Calculated properties

r2SCAN predicts that Rh₃PS₄ (Cc) has a mean atomic volume of 16 Å³/atom.
r2SCAN gives CrPuS₃ (Pnma) a V_avg (vs. Li, lower cutoff 0.05 V) of 0.93 V, a Li storage capacity down to 0.05 V of 410 mAh/g and a ΔV/V_0 after Li uptake to a lower cutoff of 0.05 V of 88 %.
r2SCAN gives NdThOs₃Si₃ (P4/nmm) a ΔE_f of -0.8 eV atom⁻¹.
HSEsol gives Rb₂PtBr₅ (P4/mmm) a ΔE_f of -1.2 eV atom⁻¹.